Simulation summary

| Formula | Space group | Method | Remark | Result |
|---|---|---|---|---|
| cubic ScZr3N4 | Pm-3m, cubic | r2SCAN | - | V/N 11.9 Å3/atom |
| antifluorite K2Se | Fm-3m, cubic | PBEsol, with HSE06's band energies | - | hole momentum relaxation time 1 fs; hole mobility along the highest-mobility axis (full matrix elements) 0 cm2/V·s; hole density-of-states effective mass (HSE06 bands) 16.03 m_e; p-type Seebeck coefficient magnitude predicted by that model for 10¹⁸ carriers/cm³ 770 μV/K; product of the hole mobility and the 3/2 power of the relative DOS effective mass 11 cm2/V·s; percentage of p-type resistivity from acoustic phonons 5 % |
| monoclinic RbTaOCl4 | P2/c, monoclinic | r2SCAN, of the electrons alone, at long wavelengths | - | double refraction 0.058; index of refraction 1.837 |
| cubic MgIr3B | Pm-3m, cubic | r2SCAN | - | magnetic moment per atom 0.00 μB per atom |
| rhombohedral RbScP2O7 | R3m, rhombohedral | r2SCAN | - | ΔHf -2.84 eV atom⁻¹ |
| hexagonal Ra3Pd2PtCd3 | P-62m, hexagonal | r2SCAN | - | ΔHf -0.47 eV atom⁻¹ |
| hexagonal MoTcTe2 | P-6, hexagonal | r2SCAN+rVV10 | the magnetic order is undecided | maximum local moment m_max 0.26 μB; net magnetization 0.00 T; absolute value of the spin polarization at EF 0.0 %; energy of the lowest non-ferromagnetic order relative to the ferromagnetic state -1 meV per magnetic atom |
| monoclinic NiZrSe2 | P21/m, monoclinic | r2SCAN | - | volumetric mass density 6.48 g/cm^3; cohesive energy Ec 4.96 eV atom⁻¹; total DOS at the Fermi energy 0.089 per eV per atom |